compound & system & theory & remark & mean phonon-defect scattering rate (0.5 THz) [ns⁻¹] & mean phonon-defect scattering rate (1 THz) [ns⁻¹] & mean phonon-defect scattering rate (1.5 THz) [ns⁻¹] & mean phonon-defect scattering rate (2 THz) [ns⁻¹] \\
\hline
zincblende InAs & substitutional Br impurity at the As site, charge +2, no free-carrier scattering, 1e20 defects/cm³ & HSE06 (partly with r2SCAN force constants) + T-matrix and Boltzmann transport & the same calculation in r2SCAN missed its lab check on dopants that give free carriers; the defect's scattering is probably a little low & 0.16 & 5.7 & 43 & 42 \\